Calculated properties

The point defect Ge(Al) in 2H-aluminium nitride (charge state -1) was studied in r2SCAN meta-GGA, where its on-site force constant of Ge along the softest direction equals 11.9 eV/Å², its middle eigenvalue of the on-site force-constant matrix of Ge equals 11.9 eV/Å² and its on-site spring constant k_max of germanium in the direction of greatest stiffness equals 16.6 eV/Å².
Within HSE06 hybrid DFT, the point defect Ge(Al) in zinc-blende aluminum monophosphide (charge state +1) is found to have a Ge self-force constant (same in all directions) of 13.7 eV/Å².
Within HSE06 hybrid DFT, the point defect Ge(Zn) in wurtzite zinc monoxide in P6₃mc (charge state +2) is found to have an on-site force constant of Ge along the softest direction of 33.6 eV/Å², a middle eigenvalue of the on-site force-constant matrix of Ge of 35.5 eV/Å² and an on-site spring constant k_max of germanium in the direction of greatest stiffness of 35.5 eV/Å².
Within HSE06 hybrid DFT, Ge on Al's site in alpha-Al2O3 in R-3c (charge +1) is found to have an on-site force constant of Ge along the softest direction of 29.5 eV/Å², a middle eigenvalue of the on-site force-constant matrix of Ge of 33.7 eV/Å² and an on-site spring constant k_max of germanium in the direction of greatest stiffness of 33.7 eV/Å².
Within r2SCAN meta-GGA, the point defect Ge(Si) in β-trisilicon tetranitride (q = -2, Ge displaced from the lattice site on relaxation, similar to a vacancy–interstitial complex) is found to have an on-site force constant of Ge along the softest direction of 13.0 eV/Å², a middle eigenvalue of the on-site force-constant matrix of Ge of 13.3 eV/Å² and an on-site spring constant k_max of germanium in the direction of greatest stiffness of 23.3 eV/Å².
Ge on Ga's site in ZnInGaO4 in R3m (ordered model, charge +1) was studied in DFT (PBEsol), where its on-site force constant of Ge along the softest direction equals 24.2 eV/Å², its middle eigenvalue of the on-site force-constant matrix of Ge equals 29.9 eV/Å² and its on-site spring constant k_max of germanium in the direction of greatest stiffness equals 29.9 eV/Å².
The point defect Ge(P) in zinc-blende gallium monophosphide (charge state -1) was studied in HSE06 hybrid DFT, where its Ge self-force constant (same in all directions) equals 14.1 eV/Å².